Calculated properties

Formula	Functional	Remark	Shortest Al–Ni bond length between adsorbate and surface [Å]	d_min(Al_ads-Al_surf) [Å]	Shortest I–Al bond length between adsorbate and surface [Å]	Longest C-C bond length in the adsorbate [Å]	Maximum Al–C bond distance in the adsorbate [Å]	Al-I bond length of the adsorbed species [Å]
AlCpI adsorbed on Al/Ni-terminated NiAl(110)	rev-vdW-DF2	some starts fell apart, so it may be short-lived	2.42	2.83	2.91	1.46	2.19	2.82